Au6Ag5Cu (001) in Immm, 18.2 Å slab by r2SCAN+rVV10 → work function 4.74 eV
RuB2 in Pmmn, (110) surface, 7.3 Å film by MS0 → work function 5.30 eV